{"formula": "RbVO₉S₂", "sg": "P2₁2₁2₁", "xc": "r²SCAN", "linear pressure coefficient of E_g [meV/GPa]": -10.5, "calculated band gap volume deformation potential [eV]": 0.24, "calculated change in the smallest direct energy gap per unit volumetric strain [eV]": 0.24, "bulk modulus B [GPa]": 22.5}
{"formula": "NiTiO3", "sg": "R3c", "xc": "r2SCAN+U", "linear pressure coefficient of E_g [meV/GPa]": -10.8, "calculated band gap volume deformation potential [eV]": 2.13, "calculated change in the smallest direct energy gap per unit volumetric strain [eV]": 1.93, "volume dependence of the magnetic moment, ∂ln m/∂ln V": 0.09, "bulk modulus B [GPa]": 198}
{"formula": "CdC₆O₄Cl₂·3H₂O", "sg": "C2/c", "xc": "r2SCAN+rVV10", "linear pressure coefficient of E_g [meV/GPa]": -26.8, "calculated band gap volume deformation potential [eV]": 0.64, "calculated change in the smallest direct energy gap per unit volumetric strain [eV]": 0.01, "bulk modulus B [GPa]": 23.9}
{"formula": "CrGaMn₂O₆", "sg": "P1", "xc": "r2SCAN+U", "linear pressure coefficient of E_g [meV/GPa]": -1.5, "calculated band gap volume deformation potential [eV]": 0.30, "calculated change in the smallest direct energy gap per unit volumetric strain [eV]": 0.63, "volume dependence of the magnetic moment, ∂ln m/∂ln V": 0.26, "bulk modulus B [GPa]": 202}
{"formula": "SrNi₃C₄O₁₂", "sg": "R32", "xc": "r2SCAN+U", "linear pressure coefficient of E_g [meV/GPa]": 20.2, "calculated band gap volume deformation potential [eV]": -2.34, "volume dependence of the magnetic moment, ∂ln m/∂ln V": 0.00, "bulk modulus B [GPa]": 116}
{"formula": "AlSrSiN₃", "sg": "P2₁", "xc": "r²SCAN", "linear pressure coefficient of E_g [meV/GPa]": -0.7, "calculated band gap volume deformation potential [eV]": 0.12, "calculated change in the smallest direct energy gap per unit volumetric strain [eV]": -1.43, "bulk modulus B [GPa]": 172}
{"formula": "beta-ReCl4", "sg": "P2/c", "xc": "r2SCAN+rVV10", "linear pressure coefficient of E_g [meV/GPa]": -61.0, "calculated band gap volume deformation potential [eV]": 0.94, "calculated change in the smallest direct energy gap per unit volumetric strain [eV]": 0.60, "volume dependence of the magnetic moment, ∂ln m/∂ln V": 0.21, "bulk modulus B [GPa]": 15.5}
{"formula": "Zn₂LiRbO₃", "sg": "P4₂/mnm", "xc": "r²SCAN", "linear pressure coefficient of E_g [meV/GPa]": 41.6, "calculated band gap volume deformation potential [eV]": -3.42, "calculated change in the smallest direct energy gap per unit volumetric strain [eV]": -3.42, "bulk modulus B [GPa]": 82.2}
{"formula": "Mo₂ErSbO₉", "sg": "C2/c", "xc": "r²SCAN", "remark": "4f levels left out", "linear pressure coefficient of E_g [meV/GPa]": -36.6, "calculated band gap volume deformation potential [eV]": 1.98, "calculated change in the smallest direct energy gap per unit volumetric strain [eV]": 2.07, "bulk modulus B [GPa]": 54.0}
{"formula": "RbV3O6(SeO3)2", "sg": "P63", "xc": "r²SCAN", "linear pressure coefficient of E_g [meV/GPa]": -2.3, "calculated band gap volume deformation potential [eV]": 0.08, "calculated change in the smallest direct energy gap per unit volumetric strain [eV]": 0.07, "bulk modulus B [GPa]": 35.1}
{"formula": "C4H9ClO2S", "sg": "P21/c", "xc": "r2SCAN+rVV10", "linear pressure coefficient of E_g [meV/GPa]": -52.1, "calculated band gap volume deformation potential [eV]": 0.65, "calculated change in the smallest direct energy gap per unit volumetric strain [eV]": 0.63, "bulk modulus B [GPa]": 12.4}
{"formula": "PtZn₂O₄", "sg": "Imma", "xc": "r²SCAN", "linear pressure coefficient of E_g [meV/GPa]": 4.4, "calculated band gap volume deformation potential [eV]": -0.74, "calculated change in the smallest direct energy gap per unit volumetric strain [eV]": -2.03, "bulk modulus B [GPa]": 169}
{"formula": "LiSr3Be3(BO3)3F4", "sg": "R3m", "xc": "r²SCAN", "linear pressure coefficient of E_g [meV/GPa]": 107, "calculated band gap volume deformation potential [eV]": -7.59, "calculated change in the smallest direct energy gap per unit volumetric strain [eV]": -7.80, "bulk modulus B [GPa]": 70.9}
{"formula": "cubic cesium tin iodide", "sg": "Pm-3m", "xc": "r2SCAN+rVV10", "linear pressure coefficient of E_g [meV/GPa]": -264, "calculated band gap volume deformation potential [eV]": 5.08, "calculated change in the smallest direct energy gap per unit volumetric strain [eV]": 5.08, "bulk modulus B [GPa]": 19.3}
{"formula": "MgIn₂Te₄ (magnesium indium telluride)", "sg": "P-42m", "xc": "r2SCAN+rVV10", "linear pressure coefficient of E_g [meV/GPa]": 50.1, "calculated band gap volume deformation potential [eV]": -1.49, "calculated change in the smallest direct energy gap per unit volumetric strain [eV]": -1.49, "bulk modulus B [GPa]": 29.8}
{"formula": "Pt₂La₂O₇", "sg": "Fd-3m", "xc": "r²SCAN", "linear pressure coefficient of E_g [meV/GPa]": 11.9, "calculated band gap volume deformation potential [eV]": -2.29, "calculated change in the smallest direct energy gap per unit volumetric strain [eV]": -3.06, "bulk modulus B [GPa]": 192}
{"formula": "OsPr₆Cs₄I₁₃", "sg": "C2/m", "xc": "r2SCAN+rVV10", "remark": "4f levels left out; 4f moments left out", "linear pressure coefficient of E_g [meV/GPa]": -80.7, "calculated band gap volume deformation potential [eV]": 1.42, "calculated change in the smallest direct energy gap per unit volumetric strain [eV]": 0.80, "volume dependence of the magnetic moment, ∂ln m/∂ln V": 0.37, "bulk modulus B [GPa]": 17.6}
{"formula": "C₆H₄CuN₅", "sg": "P-1", "xc": "r2SCAN+rVV10", "linear pressure coefficient of E_g [meV/GPa]": -14.2, "calculated band gap volume deformation potential [eV]": 0.25, "calculated change in the smallest direct energy gap per unit volumetric strain [eV]": 0.56, "bulk modulus B [GPa]": 18.0}
{"formula": "Mg₄Cu₁₁O₁₅", "sg": "Pm", "xc": "r²SCAN", "linear pressure coefficient of E_g [meV/GPa]": -13.6, "calculated band gap volume deformation potential [eV]": 1.32, "calculated change in the smallest direct energy gap per unit volumetric strain [eV]": 1.70, "volume dependence of the magnetic moment, ∂ln m/∂ln V": 0.15, "bulk modulus B [GPa]": 96.6}
{"formula": "C18H28MnN6O2S2", "sg": "P-1", "xc": "r2SCAN+rVV10", "linear pressure coefficient of E_g [meV/GPa]": -104, "calculated band gap volume deformation potential [eV]": 1.14, "calculated change in the smallest direct energy gap per unit volumetric strain [eV]": 1.72, "volume dependence of the magnetic moment, ∂ln m/∂ln V": 0.00, "bulk modulus B [GPa]": 10.9}
{"formula": "AgSbTeO₆", "sg": "P-31c", "xc": "r²SCAN", "linear pressure coefficient of E_g [meV/GPa]": -70.0, "calculated band gap volume deformation potential [eV]": 4.34, "calculated change in the smallest direct energy gap per unit volumetric strain [eV]": 4.34, "bulk modulus B [GPa]": 62.0}
{"formula": "La₂I₅", "sg": "P2₁/m", "xc": "r2SCAN+rVV10", "linear pressure coefficient of E_g [meV/GPa]": -74.7, "calculated band gap volume deformation potential [eV]": 1.34, "calculated change in the smallest direct energy gap per unit volumetric strain [eV]": 0.32, "volume dependence of the magnetic moment, ∂ln m/∂ln V": 0.18, "bulk modulus B [GPa]": 18.0}
{"formula": "YB₃O₆ (yttrium metaborate)", "sg": "Ibam", "xc": "r²SCAN", "linear pressure coefficient of E_g [meV/GPa]": 39.9, "calculated band gap volume deformation potential [eV]": -5.96, "calculated change in the smallest direct energy gap per unit volumetric strain [eV]": -6.54, "bulk modulus B [GPa]": 149}
{"formula": "Ru₂MgBaO₈", "sg": "P-3", "xc": "r²SCAN", "linear pressure coefficient of E_g [meV/GPa]": 19.5, "calculated band gap volume deformation potential [eV]": -0.42, "calculated change in the smallest direct energy gap per unit volumetric strain [eV]": 0.07, "volume dependence of the magnetic moment, ∂ln m/∂ln V": 0.08, "bulk modulus B [GPa]": 21.4}
{"formula": "Cu3VSeS3", "sg": "R3m", "xc": "r²SCAN", "linear pressure coefficient of E_g [meV/GPa]": 9.8, "calculated band gap volume deformation potential [eV]": -0.44, "calculated change in the smallest direct energy gap per unit volumetric strain [eV]": -1.09, "bulk modulus B [GPa]": 45.2}
{"formula": "SrCoRuO6", "sg": "P312", "xc": "r2SCAN+U", "linear pressure coefficient of E_g [meV/GPa]": -5.5, "calculated band gap volume deformation potential [eV]": 0.53, "calculated change in the smallest direct energy gap per unit volumetric strain [eV]": 0.27, "volume dependence of the magnetic moment, ∂ln m/∂ln V": 0.21, "bulk modulus B [GPa]": 96.5}
{"formula": "Co₂CaBaF₈", "sg": "P-1", "xc": "r2SCAN+U", "linear pressure coefficient of E_g [meV/GPa]": 4.0, "calculated band gap volume deformation potential [eV]": -0.23, "calculated change in the smallest direct energy gap per unit volumetric strain [eV]": 0.05, "volume dependence of the magnetic moment, ∂ln m/∂ln V": 0.01, "bulk modulus B [GPa]": 58.1}
{"formula": "Sn3(PO4)F3", "sg": "R3", "xc": "r²SCAN", "linear pressure coefficient of E_g [meV/GPa]": -51.7, "calculated band gap volume deformation potential [eV]": 0.90, "calculated change in the smallest direct energy gap per unit volumetric strain [eV]": 2.79, "bulk modulus B [GPa]": 17.3}
{"formula": "SnPdCa₂O₆", "sg": "P2₁/c", "xc": "r²SCAN", "linear pressure coefficient of E_g [meV/GPa]": 19.9, "calculated band gap volume deformation potential [eV]": -3.33, "calculated change in the smallest direct energy gap per unit volumetric strain [eV]": -3.33, "bulk modulus B [GPa]": 168}
{"formula": "Zn(AsF6)2", "sg": "P-1", "xc": "r2SCAN+rVV10", "linear pressure coefficient of E_g [meV/GPa]": 34.7, "calculated band gap volume deformation potential [eV]": -0.95, "calculated change in the smallest direct energy gap per unit volumetric strain [eV]": -1.50, "bulk modulus B [GPa]": 27.3}
{"formula": "RbMoO₆As", "sg": "Fddd", "xc": "r²SCAN", "linear pressure coefficient of E_g [meV/GPa]": 45.2, "calculated band gap volume deformation potential [eV]": -1.69, "calculated change in the smallest direct energy gap per unit volumetric strain [eV]": -1.69, "bulk modulus B [GPa]": 37.5}
{"formula": "Lu₂BaO₄", "sg": "Pnma", "xc": "r²SCAN", "linear pressure coefficient of E_g [meV/GPa]": -6.8, "calculated band gap volume deformation potential [eV]": 0.91, "calculated change in the smallest direct energy gap per unit volumetric strain [eV]": 0.91, "bulk modulus B [GPa]": 135}